In₃SbSe₂ (I4/mmm), +0.8% axial strain in the [110] direction; DFT-PBEsol; mean density of states in a window of roughly ±0.2 eV centred on E_F: 0.331 states/eV per atom; total energy per atom referenced to zero strain: 0.433 meV/atom; uniaxial stress (tension positive): 0.678 GPa